First-principles data

| Compound | Symmetry | System | Functional | Remark | Result |
|---|---|---|---|---|---|
| tetragonal TiCo4Cu3 intermetallic | I4/mmm, No. 139 | - | DFT-r2SCAN | doubtful | K_0 172 GPa |
| bcc Ta | - | -1% biaxial strain in the (111) plane | DFT-PBEsol | - | in-plane ρ_0 × λ (⊥ c) 4.113 10⁻¹⁶ Ω m²; ρ × λ parallel to the c axis 4.035 10⁻¹⁶ Ω m²; total energy per atom referenced to zero strain 3.000 meV atom⁻¹; average in-plane stress (tensile positive) -2.944 GPa |